monoclinic Fe5O3F7 [C2] was studied in r2SCAN+U, where its closest Fe–O contact distance equals 1.83 Å and its closest Fe–F contact distance equals 1.97 Å.
Within r2SCAN+U, cubic YAg3Co4O12 [Im-3] is found to have a closest Co–O contact distance of 1.91 Å, a closest Ag–O contact distance of 2.01 Å and a closest Y–O contact distance of 2.50 Å.
Within DFT-r2SCAN, HfTiO4 [Cmmm] is found to have a closest Ti–O contact distance of 1.96 Å and a closest Hf–O contact distance of 2.06 Å.
Within DFT-r2SCAN, K3WO3F3 [R3] is found to have a closest W–O contact distance of 1.77 Å, a closest W–F contact distance of 2.09 Å and a closest K–F contact distance of 2.56 Å.